Simulation summary

Q: What does GGA-PBE give for Cr1 N1 Si1 W1 (#25) (using the WMoSiN cell parameters)?
A: The D(E) averaged from about 0.2 eV below to about 0.2 eV above E$_{F}$ is 0.524 states/eV per atom, the mean magnitude of the group velocity on the Fermi surface is 2.560 10⁵ m/s, the spin polarization near the Fermi level is 2.96 % and the largest atomic spin magnetic moment is 1.050 Bohr magnetons.

Task: estimate the LDA result for the lead hafnium tantalum oxide Pb$_{2}$HfTaO$_{6}$ (#123).
Answer: D(E) averaged from about 0.2 eV below to about 0.2 eV above E$_{F}$ 0.351 states/eV per atom

Q: What does AM05 give for HfTi3N4 (Cmmm)?
A: The D(E) averaged from about 0.2 eV below to about 0.2 eV above E$_{F}$ is 0.420 states/eV per atom.

Q: What does LDA give for the Ru-Rh compound Ru$_{2}$Rh (#15)?
A: The D(E) averaged from about 0.2 eV below to about 0.2 eV above E$_{F}$ is 0.835 states/eV per atom.

Task: estimate the LDA result for TiIrPd2Si4 (Pm) (+2% biaxial strain in the (001) plane, other dimensions held).
Answer: D(E) averaged from about 0.2 eV below to about 0.2 eV above E$_{F}$ 0.309 states/eV per atom

Q: What does TPSS give for Hf2Ti2C3N (R3m) (at 6 GPa)?
A: The D(E) averaged from about 0.2 eV below to about 0.2 eV above E$_{F}$ is 0.179 states/eV per atom.

Q: What does GGA-PBE give for the Cu-Au compound Cu$_{3}$Au$_{5}$ (#139) (-2.4% axial strain in the [110] direction)?
A: The D(E) averaged from about 0.2 eV below to about 0.2 eV above E$_{F}$ is 0.275 states/eV per atom.

Q: What does LDA give for SrTaRu2Si2 (P4mm)?
A: The D(E) averaged from about 0.2 eV below to about 0.2 eV above E$_{F}$ is 0.687 states/eV per atom.

Task: estimate the r²SCAN result for the nickel germanide Ni$_{2}$Ge (#194) (+1% axial strain in the [0001] direction).
Answer: D(E) averaged from about 0.2 eV below to about 0.2 eV above E$_{F}$ 0.579 states/eV per atom

Task: estimate the r2SCAN+rVV10 result for AgNiIn2 (Pmm2) (at 16 GPa).
Answer: D(E) averaged from about 0.2 eV below to about 0.2 eV above E$_{F}$ 0.345 states/eV per atom and mean magnitude of the group velocity on the Fermi surface 7.902 10⁵ m/s

Q: What does optB88-vdW give for the Li-Ga compound Li$_{3}$Ga$_{2}$ (#166)?
A: The D(E) averaged from about 0.2 eV below to about 0.2 eV above E$_{F}$ is 0.196 states/eV per atom.

Task: estimate the GGA-PBEsol result for the calcium indium arsenide Ca$_{2}$In$_{3}$As$_{3}$ (#99).
Answer: D(E) averaged from about 0.2 eV below to about 0.2 eV above E$_{F}$ 0.283 states/eV per atom

Task: estimate the SCAN result for the manganese germanide Mn$_{3}$Ge (#221) (using the Ni$_{3}$Ge cell parameters).
Answer: D(E) averaged from about 0.2 eV below to about 0.2 eV above E$_{F}$ 0.907 states/eV per atom, spin polarization near the Fermi level 28.83 % and largest atomic spin magnetic moment 1.885 Bohr magnetons
As measured, unstrained Mn3Ge (D0_19, P63/mmc) has an ordered moment of 2.4 μB (for Mn, 77 K, composition Mn3.4Ge).

Task: estimate the PBE+D3(BJ) result for TiMoS2Se2 (P3m1) (on the lattice of WMoS2Se2).
Answer: D(E) averaged from about 0.2 eV below to about 0.2 eV above E$_{F}$ 0.256 states/eV per atom

Q: What does GFN1-xTB (tight binding) give for Nb1 S2 Se2 W1 (#156) ((0001) plane strained biaxially by +2%)?
A: The D(E) averaged from about 0.2 eV below to about 0.2 eV above E$_{F}$ is 0.802 states/eV per atom, the strain-induced change in total energy is 7.477 meV atom⁻¹ and the half-trace of the in-plane stress tensor (compression negative) is 3.157 GPa.

Task: estimate the LDA result for a 2D slab of tantalum tin selenide TaSnSe$_{4}$.
Answer: D(E) averaged from about 0.2 eV below to about 0.2 eV above E$_{F}$ 0.430 states/eV per atom